Computed values

| crystal | case | functional | remark | Arrhenius activation energy E_a,des for desorption of the intact molecule, T = 250 °C [eV] | log₁₀ of the Arrhenius prefactor for desorption of the intact molecule, in s⁻¹, at 250 °C | log10 of the molecular desorption rate constant in s⁻¹ at 150 °C | log10 of the molecular desorption rate constant in s⁻¹ at 250 °C | log10 of the molecular desorption rate constant in s⁻¹ at 350 °C | log10 of the molecular desorption rate constant in s⁻¹ at 450 °C |
|---|---|---|---|---|---|---|---|---|---|
| W native oxide, modeled as a-WO3 with 4.1 OH/nm² | aniline adsorbed, A = 1.46 nm² per cell | transition-state theory on r2SCAN+rVV10 | not checked against measurements; one patch of a glass that a learned potential made | 1.00 | 17.7 | 5.8 | 8.1 | 9.7 | 10.7 |